Simulation summary

SrCaAlTaO6 in F-43m
functional: DFT (LDA)
mean electron mass: 0.69 electron masses

orthorhombic Sr2Mg2SeS3 in Pmm2, no. 25
functional: optB88-vdW
mean electron mass: 0.48 electron masses

rhombohedral calcium hexafluoroplumbate (CaPbF6) in R-3, no. 148
functional: HLE17
mean electron mass: 1.66 electron masses

monoclinic Cd3HgZn2Te6 in Cm, no. 8
functional: DFT-r2SCAN
mean electron mass: 0.08 electron masses